Task: estimate the G₀W₀@r2SCAN result for thallium(I) selenate (space group Pnma, No. 62) (gap: G0W0, wavelength: 589, thickness: 500).
Answer: calculated target G0W0 bandgap for the scissors-shifted spectrum 5.49 eV

Q: What does G₀W₀@r2SCAN give for In$_2$SiS$_3$ (space group P$\bar{1}$, No. 2) (gap: G0W0, wavelength: 589, thickness: 500)?
A: The calculated target G0W0 bandgap for the scissors-shifted spectrum is 2.40 eV.

Task: estimate the G₀W₀@r2SCAN result for Sr$_4$ZrN$_4$ (space group P$\bar{1}$, No. 2) (gap: G0W0, wavelength: 589, thickness: 500).
Answer: calculated target G0W0 bandgap for the scissors-shifted spectrum 1.84 eV